Calculated properties

crystal, symmetry, case, theory, remark, formation enthalpy [eV]
Nb2MoAlC2, #156, "neutral niobium-site vacancy (site 4 of 4), 48-atom cell, chemical potentials of the pure elements", PBEsol, "doubtful: the cells may differ in a second way, such as a distortion that only some of them made, so their differences needn't come from the stated change", 5.61
PdGeTe, #198, "neutral antisite palladium on the tellurium sublattice, 24-atom cell, chemical potentials of the pure elements", r2SCAN, -, 1.40
Ge6SSe4Te, #156, "neutral antisite sulfur on the selenium sublattice (site 2 of 4), 36-atom cell, chemical potentials of the pure elements", LDA, doubtful: it includes the strain energy of another functional's geometry, -0.27
U3Si2C2, I4/mmm, "neutral H interstitial, 35-atom cell, from the pure elements", SevenNet-0 (machine-learned potential), -, 0.31
InAl3P2Sb2, Cmm2, "neutral Sb-on-In antisite, 32-atom cell, from the pure elements", r²SCAN+rVV10, doubtful: it includes the strain energy of another functional's geometry, 1.70
ordered Hf0.75Ti0.25S0.5Se1.5, #12, "neutral hafnium-site vacancy (next to 4 S and 2 Se), 36-atom cell, chemical potentials of the pure elements", HSE06+D3(BJ), doubtful: it includes the strain energy of another functional's geometry, 9.72
AuCu7Sn8, P-3m1, "neutral Cu vacancy (site 2 of 4), 48-atom cell, from the pure elements", r2SCAN, -, 0.51
ordered Cd0.75Hg0.25Se0.75Te0.25, #156, "neutral antisite selenium on the tellurium sublattice, 32-atom cell, chemical potentials of the pure elements", PBEsol, -, -0.27
caesium tetrachloroferrate(III), #62, "neutral chlorine interstitial, 24-atom cell, chemical potentials of the pure elements", PBEsol, -, 0.07
CaZnGa3, #119, "neutral antisite calcium on the zinc sublattice, 25-atom cell, chemical potentials of the pure elements", r2SCAN, -, 1.01
AuCu3Sn4, #164, "neutral antisite copper on the gold sublattice, 48-atom cell, chemical potentials of the pure elements", HSE06, doubtful: it includes the strain energy of another functional's geometry, 0.35
Hf4NiSi, #124, "neutral antisite silicon on the nickel sublattice, 24-atom cell, chemical potentials of the pure elements", PBEsol, -, -1.27